DFT results

r2SCAN+rVV10 gives La2TiO5(001)/zinc telluride (110) an interfacial work of separation of 0.47 J/m2, a shortest interatomic distance across the interface of 1.89 Å and an interface dipole Δ of -1.41 eV. DFT (r2SCAN) gives the Ta2AlC/aluminum nitride (000-1) metal-semiconductor junction an interfacial energy of 1.17 J/m2. DFT (r2SCAN) predicts that O in place of C at the interface of TiC(111) on 4H-SiC(000-1) (3.05×10¹⁴ per cm²) (remark: a lone dopant may differ; an idealized interface; this method failed its lab check on Si and Ge) has a relative energy of the dopant on a bulk-like C site in 4H-SiC, referenced to the main interface site of 3.02 eV, an energy of the impurity substituting for C in the fifth atomic layer of 4H-SiC, relative to the main interface site of 3.03 eV, an E_rel (X_C, layer 3 of 4H-SiC) vs. main interface site of 3.21 eV, a substitutional site energy at C in the 4H-SiC atomic layer nearest the interface, measured from the main interface site of 2.49 eV, an E_rel (C site, TiC atomic layer 2, main interface site = 0) of 0.00 eV and an energy at the C site in bulk TiC relative to the main interface site of -1.10 eV. r2SCAN+rVV10 gives copper dialuminide (110)/lead(II) oxide (100) a shortest interatomic distance across the interface of 1.80 Å and an interface dipole Δ of 1.53 eV. r2SCAN+rVV10 with dielectric-dependent hybrid r2SCAN band edges predicts that boron arsenide (100) on top of beryllium sulfide (100), fit 3 (remark: this method missed its lab check) has a valence-band edge of BAs above that of BeS of 3.30 eV and a conduction-band edge of BAs above that of BeS of 0.35 eV. r2SCAN with HSE06 band edges gives the trinickel silicide/silicon(110) metal-semiconductor junction, with interfacial Te (remark: this method failed its lab check) a Schottky barrier to the conduction band of 0.42 eV and a Schottky barrier to the valence band of 0.70 eV. r2SCAN+rVV10 predicts that PZT 50/50 (110) [perovskite (100)]/arsenic triselenide (010) has an interfacial work of separation of 0.45 J/m2, a shortest interatomic distance across the interface of 2.83 Å and an interface dipole Δ of 0.34 eV. a dielectric-dependent hybrid+SOC gives the β-(In0.125Ga0.875)2O3/β-(Al0.125Ga0.875)2O3 interface, coherently strained to (001)-oriented β-Ga2O3 a conduction-band edge of β-(Al0.125Ga0.875)2O3 above that of β-(In0.125Ga0.875)2O3 of 0.361 eV, a computed band gap Eg of β-(In0.125Ga0.875)2O3 of 4.863 eV and a computed band gap Eg of β-(Al0.125Ga0.875)2O3 of 5.231 eV. r2SCAN+rVV10 gives bismuth ruthenate (110)/TiPtGe(110) (remark: this method failed a lab check: work of separation) an interfacial work of separation of 2.92 J/m2. HSE06+SOC gives In0.4375Al0.1875Ga0.375P/GaAs on GaAs(001) a conduction-band edge of GaAs above that of In0.4375Al0.1875Ga0.375P of -0.304 eV, a valence-band edge of In0.4375Al0.1875Ga0.375P above that of GaAs of -0.569 eV, a computed band gap Eg of In0.4375Al0.1875Ga0.375P of 2.177 eV and a computed band gap Eg of GaAs of 1.304 eV. r2SCAN+rVV10 with HSE06 band edges gives Pnma PtSi(011) on F-43m InP(110) (remark: this method failed a lab check: a barrier's change between two metals on one substrate) a Schottky barrier to the conduction band of 0.45 eV and a Schottky barrier to the valence band of 0.94 eV. r2SCAN with hybrid band edges predicts that a 4H-SiC channel with an amorphous Ga0.5Ge0.5O1.5N0.17 dielectric (remark: a learned potential made the glass) has a hole injection barrier of 2.345 eV.